[PET-MAD-S 1.6 (machine-learned potential)] ScZr4Cd (Cmmm): bulk modulus = 72 GPa
[DFT-PBEsol] monoclinic Cu3Sn4 (C2/m): bulk modulus = 83 GPa
[DFT-PBEsol] trigonal Sr2SnSe3 (P-3m1): bulk modulus = 48 GPa
[DFT-PBEsol] tetragonal Zr5TaSi4 (P4/m): bulk modulus = 154 GPa
[SevenNet-l3i5 (machine-learned potential)] tetragonal Rb5LiSOTe (P4mm): bulk modulus = 15 GPa
[rVV10] Ca2CdIBr5 (Cm): bulk modulus = 18 GPa
[PET-OMAD-S (machine-learned potential)] SrCaNH (R3m): bulk modulus = 48 GPa
[MACE-MPA-0 (machine-learned potential)] orthorhombic SrMgS4 (I222): bulk modulus = 48 GPa
[PET-MAD-S 1.6 (machine-learned potential)] cubic Al4N3P (P-43m): bulk modulus = 169 GPa
[DFT-PBEsol] tetragonal RuCu4Al5 (P4/m): bulk modulus = 150 GPa
[PET-OMAD-S (machine-learned potential)] AgIn4AlTe8 (P-42m): bulk modulus = 26 GPa
[DFT-PBEsol] cubic TaRh7 (Fm-3m): bulk modulus = 292 GPa